According to r2SCAN, Ca₂Zn₃Al₄Sn (P4̄m2) has a partial DOS of Ca 3d states at E_F per eV and Ca atom of 0.25, a partial DOS of Zn 3d states at E_F per eV and Zn atom of 0.008, a partial DOS of Al 3p states at E_F per eV and Al atom of 0.20, a partial DOS of Sn 5s states at E_F per eV and Sn atom of 0.039 and a partial DOS of Sn 5p states at E_F per eV and Sn atom of 0.16.